First-principles data

According to scalar-relativistic Hartree-Fock, an isolated pair of neutral Tc atoms (lowest electronic state found, head-on collision, by centre-of-mass energy) (remark: not checked against measurements) has a minimum interatomic separation R_min in a collision at 10 eV of 1.622 Å, a minimum interatomic separation R_min in a collision at 30 eV of 1.364 Å, a minimum interatomic separation R_min in a collision at 100 eV of 1.121 Å, a minimum interatomic separation R_min in a collision at 300 eV of 0.906 Å, a minimum interatomic separation R_min in a collision at 1000 eV of 0.680 Å and a minimum interatomic separation R_min in a collision at 3000 eV of 0.4817 Å.
According to scalar-relativistic LDA, the Ne–Os pair (neutral atoms, isolated) (lowest-energy state found, zero impact parameter, as a function of c.m. collision energy) (remark: not checked against measurements) has a minimum interatomic separation R_min in a collision at 300 eV of 0.723 Å, a minimum interatomic separation R_min in a collision at 1000 eV of 0.517 Å and a minimum interatomic separation R_min in a collision at 3000 eV of 0.3539 Å.
According to scalar-relativistic CCSD(T), the N–Si pair (neutral atoms, isolated) (lowest-energy state found, zero impact parameter, as a function of c.m. collision energy) (remark: not checked against measurements; the basis may hold a barely bound electron too tightly) has a minimum interatomic separation R_min in a collision at 3000 eV of 0.1747 Å.
According to scalar-relativistic MP2, the Li–Mn pair (neutral atoms, isolated) (lowest-energy state found, zero impact parameter, as a function of c.m. collision energy) (remark: not checked against measurements; less sure, as one determinant describes the pair poorly) has a minimum interatomic separation R_min in a collision at 3 eV of 1.665 Å.
According to scalar-relativistic Hartree-Fock, an isolated pair of neutral He and Lu atoms (lowest electronic state found, head-on collision, by centre-of-mass energy) (remark: not checked against measurements) has a minimum interatomic separation R_min in a collision at 1 eV of 1.855 Å, a minimum interatomic separation R_min in a collision at 3 eV of 1.536 Å, a minimum interatomic separation R_min in a collision at 10 eV of 1.229 Å, a minimum interatomic separation R_min in a collision at 30 eV of 0.945 Å, a minimum interatomic separation R_min in a collision at 100 eV of 0.662 Å and a minimum interatomic separation R_min in a collision at 300 eV of 0.4653 Å.
According to scalar-relativistic Hartree-Fock, the Br–Ta pair (neutral atoms, isolated) (lowest-energy state found, zero impact parameter, as a function of c.m. collision energy) (remark: not checked against measurements) has a minimum interatomic separation R_min in a collision at 300 eV of 0.919 Å, a minimum interatomic separation R_min in a collision at 1000 eV of 0.677 Å and a minimum interatomic separation R_min in a collision at 3000 eV of 0.501 Å.
According to scalar-relativistic CCSD(T), the Tc–Au pair (neutral atoms, isolated) (lowest-energy state found, zero impact parameter, as a function of c.m. collision energy) (remark: not checked against measurements) has a minimum interatomic separation R_min in a collision at 1 eV of 2.012 Å, a minimum interatomic separation R_min in a collision at 3 eV of 1.914 Å, a minimum interatomic separation R_min in a collision at 10 eV of 1.721 Å, a minimum interatomic separation R_min in a collision at 30 eV of 1.482 Å and a minimum interatomic separation R_min in a collision at 100 eV of 1.207 Å.
According to scalar-relativistic ωB97M-V, the Cr–Sr pair (neutral atoms, isolated) (lowest-energy state found, zero impact parameter, as a function of c.m. collision energy) (remark: not checked against measurements) has a minimum interatomic separation R_min in a collision at 1 eV of 2.341 Å, a minimum interatomic separation R_min in a collision at 3 eV of 2.012 Å, a minimum interatomic separation R_min in a collision at 10 eV of 1.599 Å, a minimum interatomic separation R_min in a collision at 30 eV of 1.320 Å, a minimum interatomic separation R_min in a collision at 100 eV of 1.041 Å and a minimum interatomic separation R_min in a collision at 300 eV of 0.807 Å.
According to scalar-relativistic LDA, the Ne–Cs pair (neutral atoms, isolated) (lowest-energy state found, zero impact parameter, as a function of c.m. collision energy) (remark: not checked against measurements; the basis may hold a barely bound electron too tightly) has a minimum interatomic separation R_min in a collision at 3000 eV of 0.3384 Å.
According to scalar-relativistic PBE0, the B–Tc pair (neutral atoms, isolated) (lowest-energy state found, zero impact parameter, as a function of c.m. collision energy) (remark: not checked against measurements) has a minimum interatomic separation R_min in a collision at 1000 eV of 0.3797 Å and a minimum interatomic separation R_min in a collision at 3000 eV of 0.2383 Å.
According to scalar-relativistic PBE0, an isolated pair of neutral Ge and Hf atoms (lowest electronic state found, head-on collision, by centre-of-mass energy) (remark: not checked against measurements; lacks spin-orbit coupling, which matters here) has a minimum interatomic separation R_min in a collision at 1 eV of 1.881 Å, a minimum interatomic separation R_min in a collision at 3 eV of 1.796 Å, a minimum interatomic separation R_min in a collision at 10 eV of 1.618 Å, a minimum interatomic separation R_min in a collision at 30 eV of 1.391 Å and a minimum interatomic separation R_min in a collision at 100 eV of 1.123 Å.
According to scalar-relativistic r2SCAN, a single gas-phase pair of neutral Ag atoms (lowest-energy state found, zero impact parameter, as a function of c.m. collision energy) (remark: not checked against measurements) has a minimum interatomic separation R_min in a collision at 1 eV of 1.990 Å, a minimum interatomic separation R_min in a collision at 3 eV of 1.888 Å, a minimum interatomic separation R_min in a collision at 10 eV of 1.703 Å, a minimum interatomic separation R_min in a collision at 30 eV of 1.483 Å, a minimum interatomic separation R_min in a collision at 100 eV of 1.207 Å and a minimum interatomic separation R_min in a collision at 300 eV of 0.949 Å.
At the scalar-relativistic MP2 level, the Nb–Rh pair (neutral atoms, isolated) (lowest-energy state found, zero impact parameter, as a function of c.m. collision energy) (remark: not checked against measurements) shows a minimum interatomic separation R_min in a collision at 100 eV of 1.112 Å, a minimum interatomic separation R_min in a collision at 300 eV of 0.904 Å, a minimum interatomic separation R_min in a collision at 1000 eV of 0.679 Å and a minimum interatomic separation R_min in a collision at 3000 eV of 0.4812 Å.
According to scalar-relativistic LDA, the Cl–Pb pair (neutral atoms, isolated) (lowest-energy state found, zero impact parameter, as a function of c.m. collision energy) (remark: not checked against measurements) has a minimum interatomic separation R_min in a collision at 300 eV of 0.863 Å, a minimum interatomic separation R_min in a collision at 1000 eV of 0.623 Å and a minimum interatomic separation R_min in a collision at 3000 eV of 0.4348 Å.
According to scalar-relativistic PBE0, a single gas-phase pair of neutral Ta atoms (lowest-energy state found, zero impact parameter, as a function of c.m. collision energy) (remark: not checked against measurements) has a minimum interatomic separation R_min in a collision at 300 eV of 0.969 Å, a minimum interatomic separation R_min in a collision at 1000 eV of 0.750 Å and a minimum interatomic separation R_min in a collision at 3000 eV of 0.573 Å.
According to scalar-relativistic r2SCAN, an isolated pair of neutral C and O atoms (lowest electronic state found, head-on collision, by centre-of-mass energy) (remark: not checked against measurements) has a minimum interatomic separation R_min in a collision at 1 eV of 0.825 Å, a minimum interatomic separation R_min in a collision at 3 eV of 0.808 Å, a minimum interatomic separation R_min in a collision at 10 eV of 0.762 Å, a minimum interatomic separation R_min in a collision at 30 eV of 0.680 Å, a minimum interatomic separation R_min in a collision at 100 eV of 0.542 Å and a minimum interatomic separation R_min in a collision at 300 eV of 0.3823 Å.
At the scalar-relativistic r2SCAN level, the Mo–Hf pair (neutral atoms, isolated) (lowest-energy state found, zero impact parameter, as a function of c.m. collision energy) (remark: not checked against measurements) shows a minimum interatomic separation R_min in a collision at 300 eV of 0.930 Å, a minimum interatomic separation R_min in a collision at 1000 eV of 0.702 Å and a minimum interatomic separation R_min in a collision at 3000 eV of 0.519 Å.
At the scalar-relativistic PBE0 level, the Sr–Pd pair (neutral atoms, isolated) (lowest-energy state found, zero impact parameter, as a function of c.m. collision energy) (remark: not checked against measurements) shows a minimum interatomic separation R_min in a collision at 1000 eV of 0.671 Å and a minimum interatomic separation R_min in a collision at 3000 eV of 0.4746 Å.
At the scalar-relativistic CCSD(T) level, the B–Zr pair (neutral atoms, isolated) (lowest-energy state found, zero impact parameter, as a function of c.m. collision energy) (remark: not checked against measurements) shows a minimum interatomic separation R_min in a collision at 1 eV of 1.495 Å, a minimum interatomic separation R_min in a collision at 3 eV of 1.409 Å, a minimum interatomic separation R_min in a collision at 10 eV of 1.239 Å, a minimum interatomic separation R_min in a collision at 30 eV of 1.036 Å, a minimum interatomic separation R_min in a collision at 100 eV of 0.799 Å and a minimum interatomic separation R_min in a collision at 300 eV of 0.577 Å.
According to scalar-relativistic r2SCAN, the O–Sb pair (neutral atoms, isolated) (lowest-energy state found, zero impact parameter, as a function of c.m. collision energy) (remark: not checked against measurements) has a minimum interatomic separation R_min in a collision at 1 eV of 1.449 Å, a minimum interatomic separation R_min in a collision at 3 eV of 1.405 Å, a minimum interatomic separation R_min in a collision at 10 eV of 1.301 Å, a minimum interatomic separation R_min in a collision at 30 eV of 1.148 Å, a minimum interatomic separation R_min in a collision at 100 eV of 0.917 Å and a minimum interatomic separation R_min in a collision at 300 eV of 0.684 Å.
According to scalar-relativistic LDA, the Li–Hf pair (neutral atoms, isolated) (lowest-energy state found, zero impact parameter, as a function of c.m. collision energy) (remark: not checked against measurements) has a minimum interatomic separation R_min in a collision at 300 eV of 0.528 Å, a minimum interatomic separation R_min in a collision at 1000 eV of 0.3451 Å and a minimum interatomic separation R_min in a collision at 3000 eV of 0.2175 Å.
At the scalar-relativistic LDA level, the Xe–Re pair (neutral atoms, isolated) (lowest-energy state found, zero impact parameter, as a function of c.m. collision energy) (remark: not checked against measurements) shows a minimum interatomic separation R_min in a collision at 300 eV of 1.015 Å, a minimum interatomic separation R_min in a collision at 1000 eV of 0.758 Å and a minimum interatomic separation R_min in a collision at 3000 eV of 0.558 Å.
According to scalar-relativistic CCSD(T), the C–Kr pair (neutral atoms, isolated) (lowest-energy state found, zero impact parameter, as a function of c.m. collision energy) (remark: not checked against measurements) has a minimum interatomic separation R_min in a collision at 1 eV of 1.893 Å, a minimum interatomic separation R_min in a collision at 3 eV of 1.611 Å, a minimum interatomic separation R_min in a collision at 10 eV of 1.326 Å, a minimum interatomic separation R_min in a collision at 30 eV of 1.087 Å, a minimum interatomic separation R_min in a collision at 100 eV of 0.830 Å and a minimum interatomic separation R_min in a collision at 300 eV of 0.592 Å.
At the scalar-relativistic r2SCAN level, the F–Ge pair (neutral atoms, isolated) (lowest-energy state found, zero impact parameter, as a function of c.m. collision energy) (remark: not checked against measurements) shows a minimum interatomic separation R_min in a collision at 1000 eV of 0.4135 Å and a minimum interatomic separation R_min in a collision at 3000 eV of 0.2694 Å.